Crystal, Case, Functional, Remark, Result
(101)-oriented α-cristobalite SiO2 with 4.9 single surface silanol groups per square nanometer, "etch step (*O)3Ge(OH) + HCl(g) → (*O)3GeCl + H2O(g) (HCl replacing OH; Ge in place of the reacting Si atom), supercell cross-section 1.63 nm²", RPBE//r2SCAN+rVV10, not checked against measurements, "E_ads of the reactant (negative if bound) -0.11 eV; ΣE(isolated products) − ΣE(isolated reactants) -0.19 eV; rxn energy (sep. reactants → sep. products, best site found) -0.24 eV; ΔE (separated reactants → adsorbed products) -0.23 eV; E_des of the gaseous product 0.04 eV"
clean Si(001)-(2×1) under −1.5% biaxial strain, "reaction SiHCl3(g) → SiHCl2* + Cl* (dissociative adsorption; the two halves go to the two atoms of one dimer) at whichever two nearby dimer atoms give the lowest path (bare Si and bare Si), periodic surface cell, 2.29 nm²", rev-vdW-DF2//r2SCAN+rVV10, not checked against measurements, reactant adsorption energy (negative if bound) -0.40 eV; reaction energy from separated reactants to product -2.27 eV